{"formula": "Cs2VO(P2O7)", "sg": "Pnma", "xc": "r2SCAN+U shifted to the HSE06 gap", "long-wavelength refractive index": 1.61, "ion-clamped dielectric constant": 2.59, "refractive index at a wavelength of 589 nm": 1.62, "long-wavelength Δn": 0.084, "birefringence at 589 nm": 0.089, "Abbe coefficient": 57}
{"formula": "Li4YNp3S8", "sg": "R-3m", "xc": "r2SCAN shifted to the HSE06 gap", "long-wavelength refractive index": 2.71, "ion-clamped dielectric constant": 7.32, "refractive index at a wavelength of 589 nm": 2.85, "long-wavelength Δn": 0.552, "birefringence at 589 nm": 0.614, "direct absorption onset at α = 1 μm⁻¹ [eV]": 1.07}
{"formula": "C8H18BrNO2SZn", "sg": "P-1", "xc": "r2SCAN+rVV10 shifted to the HSE06 gap", "long-wavelength refractive index": 1.61, "ion-clamped dielectric constant": 2.60, "refractive index at a wavelength of 589 nm": 1.63, "long-wavelength Δn": 0.062, "birefringence at 589 nm": 0.069, "Abbe coefficient": 42}
{"formula": "NbOICl2", "sg": "C2", "xc": "r2SCAN+rVV10 shifted to the HSE06 gap", "long-wavelength refractive index": 2.37, "ion-clamped dielectric constant": 5.63, "refractive index at a wavelength of 589 nm": 2.82, "long-wavelength Δn": 0.391, "birefringence at 589 nm": 0.903, "direct absorption onset at α = 1 μm⁻¹ [eV]": 2.10}
{"formula": "Li4FeSi2O7", "sg": "Cc", "xc": "r2SCAN+U shifted to the HSE06 gap", "long-wavelength refractive index": 1.65, "ion-clamped dielectric constant": 2.72, "refractive index at a wavelength of 589 nm": 1.67, "long-wavelength Δn": 0.013, "birefringence at 589 nm": 0.015, "Abbe coefficient": 55}
{"formula": "KNaBeCl4", "sg": "P21/m", "xc": "r2SCAN+rVV10 shifted to the HSE06 gap", "long-wavelength refractive index": 1.63, "ion-clamped dielectric constant": 2.64, "refractive index at a wavelength of 589 nm": 1.64, "long-wavelength Δn": 0.007, "birefringence at 589 nm": 0.007, "Abbe coefficient": 54}
{"formula": "K2ZnGeS4", "sg": "I-4", "xc": "r2SCAN+rVV10 shifted to the HSE06 gap", "long-wavelength refractive index": 2.12, "ion-clamped dielectric constant": 4.51, "refractive index at a wavelength of 589 nm": 2.21, "long-wavelength Δn": 0.128, "birefringence at 589 nm": 0.137, "Abbe coefficient": 17}
{"formula": "SnVCl6", "sg": "P-31c", "xc": "r2SCAN+U+rVV10 shifted to the HSE06 gap", "long-wavelength refractive index": 1.98, "ion-clamped dielectric constant": 3.90, "refractive index at a wavelength of 589 nm": 2.46, "long-wavelength Δn": 0.188, "birefringence at 589 nm": 0.817, "direct absorption onset at α = 1 μm⁻¹ [eV]": 2.08}
{"formula": "BaSrMgAs2", "sg": "Cmc21", "xc": "r2SCAN+rVV10 shifted to the HSE06 gap", "long-wavelength refractive index": 2.79, "ion-clamped dielectric constant": 7.79, "refractive index at a wavelength of 589 nm": 3.33, "long-wavelength Δn": 0.018, "birefringence at 589 nm": 0.080, "direct absorption onset at α = 1 μm⁻¹ [eV]": 1.82}
{"formula": "lanthanum titanium oxynitride (LaTiO2N)", "sg": "P21", "xc": "r2SCAN shifted to the HSE06 gap", "long-wavelength refractive index": 2.58, "ion-clamped dielectric constant": 6.67, "refractive index at a wavelength of 589 nm": 2.76, "long-wavelength Δn": 0.198, "birefringence at 589 nm": 0.279, "direct absorption onset at α = 1 μm⁻¹ [eV]": 2.99}
{"formula": "Tl3TeCl7", "sg": "Cm", "xc": "r2SCAN+rVV10 shifted to the HSE06 gap", "long-wavelength refractive index": 2.13, "ion-clamped dielectric constant": 4.52, "refractive index at a wavelength of 589 nm": 2.27, "long-wavelength Δn": 0.086, "birefringence at 589 nm": 0.138, "Abbe coefficient": 9.0}
{"formula": "KSr2Cr2F11", "sg": "I4/mmm", "xc": "r2SCAN+U shifted to the HSE06 gap", "long-wavelength refractive index": 1.47, "ion-clamped dielectric constant": 2.16, "refractive index at a wavelength of 589 nm": 1.48, "long-wavelength Δn": 0.002, "birefringence at 589 nm": 0.002, "Abbe coefficient": 79}
{"formula": "cadmium sulfide (CdS)", "sg": "R3m", "xc": "r2SCAN+rVV10 shifted to the HSE06 gap", "long-wavelength refractive index": 2.29, "ion-clamped dielectric constant": 5.23, "refractive index at a wavelength of 589 nm": 2.49, "long-wavelength Δn": 0.005, "birefringence at 589 nm": 0.000, "direct absorption onset at α = 1 μm⁻¹ [eV]": 2.22, "measured": "CdS (P63mc): electronic permittivity 5.32, size of the birefringence 0.018 (single crystal, at 650 nm); CdS (greenockite, P63mc): refractive index 2.506 (at 589 nm, anisotropic crystal)"}
{"formula": "Cs5TlBr6", "sg": "C2/m", "xc": "r2SCAN+rVV10 shifted to the HSE06 gap", "long-wavelength refractive index": 1.70, "ion-clamped dielectric constant": 2.90, "refractive index at a wavelength of 589 nm": 1.74, "long-wavelength Δn": 0.001, "birefringence at 589 nm": 0.001, "Abbe coefficient": 28}
{"formula": "Ba2PN3", "sg": "Cmce", "xc": "r2SCAN shifted to the HSE06 gap", "long-wavelength refractive index": 2.28, "ion-clamped dielectric constant": 5.21, "refractive index at a wavelength of 589 nm": 2.40, "long-wavelength Δn": 0.049, "birefringence at 589 nm": 0.083, "direct absorption onset at α = 1 μm⁻¹ [eV]": 2.58}
{"formula": "Y2NICl2", "sg": "C2/m", "xc": "r2SCAN+rVV10 shifted to the HSE06 gap", "long-wavelength refractive index": 2.02, "ion-clamped dielectric constant": 4.08, "refractive index at a wavelength of 589 nm": 2.09, "long-wavelength Δn": 0.035, "birefringence at 589 nm": 0.036, "Abbe coefficient": 20}
{"formula": "Rb2SiCl6", "sg": "Fm-3m", "xc": "r2SCAN+rVV10 shifted to the HSE06 gap", "long-wavelength refractive index": 1.72, "ion-clamped dielectric constant": 2.97, "refractive index at a wavelength of 589 nm": 1.74, "Abbe coefficient": 50, "direct absorption onset at α = 1 μm⁻¹ [eV]": 5.07, "calculated absorption edge offset above Eg [eV]": 0.64}
{"formula": "cesium iron pyrophosphate (CsFeP2O7)", "sg": "P21/c", "xc": "r2SCAN+U shifted to the HSE06 gap", "long-wavelength refractive index": 1.70, "ion-clamped dielectric constant": 2.90, "refractive index at a wavelength of 589 nm": 1.74, "long-wavelength Δn": 0.028, "birefringence at 589 nm": 0.033, "Abbe coefficient": 28}
{"formula": "K2CeBr4Cl2", "sg": "C2/m", "xc": "r2SCAN+rVV10 shifted to the HSE06 gap", "long-wavelength refractive index": 1.85, "ion-clamped dielectric constant": 3.42, "refractive index at a wavelength of 589 nm": 1.94, "long-wavelength Δn": 0.063, "birefringence at 589 nm": 0.096, "direct absorption onset at α = 1 μm⁻¹ [eV]": 2.88}
{"formula": "K2PbO2", "sg": "P-1", "xc": "r2SCAN shifted to the HSE06 gap", "long-wavelength refractive index": 1.94, "ion-clamped dielectric constant": 3.76, "refractive index at a wavelength of 589 nm": 2.05, "long-wavelength Δn": 0.074, "birefringence at 589 nm": 0.096, "direct absorption onset at α = 1 μm⁻¹ [eV]": 3.12}
{"formula": "CsRb3W2S8", "sg": "P-3m1", "xc": "r2SCAN+rVV10 shifted to the HSE06 gap", "long-wavelength refractive index": 2.07, "ion-clamped dielectric constant": 4.28, "refractive index at a wavelength of 589 nm": 2.24, "long-wavelength Δn": 0.006, "birefringence at 589 nm": 0.027, "Abbe coefficient": 6.5}
{"formula": "BaEu2I6", "sg": "P-31m", "xc": "r2SCAN+rVV10 shifted to the HSE06 gap", "long-wavelength refractive index": 1.82, "ion-clamped dielectric constant": 3.30, "refractive index at a wavelength of 589 nm": 1.86, "long-wavelength Δn": 0.022, "birefringence at 589 nm": 0.027, "Abbe coefficient": 24}
{"formula": "Cs3PbZn2F9", "sg": "P-3m1", "xc": "r2SCAN shifted to the HSE06 gap with spin–orbit coupling", "long-wavelength refractive index": 1.66, "ion-clamped dielectric constant": 2.74, "refractive index at a wavelength of 589 nm": 1.68, "long-wavelength Δn": 0.002, "birefringence at 589 nm": 0.002, "Abbe coefficient": 46}
{"formula": "Cs2Sc2HfS6", "sg": "C2/m", "xc": "r2SCAN+rVV10 shifted to the HSE06 gap", "long-wavelength refractive index": 2.29, "ion-clamped dielectric constant": 5.26, "refractive index at a wavelength of 589 nm": 2.44, "long-wavelength Δn": 0.152, "birefringence at 589 nm": 0.215, "Abbe coefficient": 11}